Computed values

hexagonal AgTiO(BO₃) (space group P6₃); HSE06; calculated minimum direct band gap 4.22 eV